Compound & Space group & Method & Calculated energy gap [eV] & lab value \\
\hline
Li$_{3}$PuS$_{3}$ & R$\bar{3}$, #148 & HSE06 & 2.37 & - \\
Tl2SrNb2O7 & C2/m & r²SCAN+rVV10 & 1.80 & - \\
Mg(HSO$_{4}$)$_{2}$ & P2$_{1}$/c, #14 & HSE06 & 7.96 & - \\
MgV2Co3Sb3 & Cc & HSE06 & 1.34 & - \\
GeO$_{2}$ & Pbcn, #60 & HSE06 & 4.01 & GeO2 (rutile, P42/mnm): band gap = 4.68 eV \\
Ti$_{3}$VC$_{2}$Sb$_{2}$ & P3m1, #156 & r2SCAN & 0.00 & - \\
Rb2Cu2CrTe4 & C2/m & HSE06 & 0.00 & - \\
K$_{2}$CaPu$_{3}$O$_{12}$ & C2/m, #12 & HSE06 & 2.60 & - \\
Hf$_{2}$Ru$_{3}$Ir$_{3}$ & Pmmm, #47 & r2SCAN & 0.00 & - \\
C$_{12}$H$_{15}$N$_{3}$S & P$\bar{1}$, #2 & HSE06 & 3.83 & - \\
SrCu4As2 & P42/mnm & HSE06 & 0.00 & - \\
SeICl & P1, #1 & HSE06 & 1.74 & - \\